[transition-state theory on optB88-vdW//r2SCAN+rVV10] bare TiN(100), reaction [C6H5N]H* + AlHMe2 → [C6H5N]AlHMe* + CH4 (AlHMe2 = hydridodimethylaluminium) at a full inhibitor layer of aniline (bound by aniline → C6H6N* + ½ H2; 4.5 per nm²), 1.78 nm² cell, gas at 10 Pa (remark: not checked against measurements; from a constrained structure, not a true saddle; the top may be a constrained point on the way into the layer; with estimated vibrations): lg(r_net / s⁻¹) per site, competing pathways excluded, T = 150 °C = -10.2, lg(r_net / s⁻¹) per site, competing pathways excluded, T = 250 °C = -8.7, lg(r_net / s⁻¹) per site, competing pathways excluded, T = 350 °C = -7.7
[transition-state theory on rev-vdW-DF2//r2SCAN+rVV10] bare W(110), reaction HfI4 → HfI3* + I* at a full inhibitor layer of aniline (bound by aniline → C6H6N* + ½ H2; 2.7 per nm²), less one molecule per cell,, 1.48 nm² cell, gas at 10 Pa (remark: not checked against measurements; other bonds change too; with estimated vibrations): lg(r_net / s⁻¹) per site, competing pathways excluded, T = 150 °C = 3.9, lg(r_net / s⁻¹) per site, competing pathways excluded, T = 250 °C = 3.9, lg(r_net / s⁻¹) per site, competing pathways excluded, T = 350 °C = 3.9